Mg-Cd compound Mg5Cd in Amm2
functional: PBEsol
cell volume per atom: 21.8 A^3/atom

magnesium tin oxide Mg2SnO4 in C2/m
functional: TPSS
conduction-band effective mass: 0.29 m₀

Ge3Si4C3 in R3m, at 3 gigapascals
functional: r2SCAN
DOS within ~0.2 eV of EF: 0.137 states/eV per atom

ReVS2Se2 in P-6m2
functional: rVV10
elastic stiffness constant C13: 25.68 GPa
elastic stiffness constant C33: 78.42 GPa
elastic stiffness constant C44: 18.98 GPa
highest spin magnetic moment among all atomic sites: 0.249 μ_B
Poisson's ratio (Hill): 0.234

magnesium iron cobalt carbide Mg6FeCoC8 in P-1
functional: BEEF-vdW
remark: doubtful: it includes the strain energy of another functional's geometry
enthalpy of formation: 0.16 eV per atom

Ni2Au in P-3m1
functional: r2SCAN
magnetic moment: 0.46 Bohr magnetons per atom

V-Rh compound VRh3 in Pm-3m
functional: M06-SX
calculated E_gap: 0.00 eV

Ti-Ag compound Ti2Ag in Fmmm
functional: PBEsol
cell volume per atom: 16.6 A^3/atom